At the DFT-PBE level, GaAlP₂ in P4̄m2 (ε_[100] = +0.75%, uniaxial) (remark: without LO-TO splitting) shows a highest Γ-point phonon frequency of 423 cm^-1.
According to DFT-PBE, Zr₃Ag₄Ge₂ in P6̄2m ((0001) in-plane biaxial strain of -1%) has a lattice strain perpendicular to the (0001) planes of 1.614 %.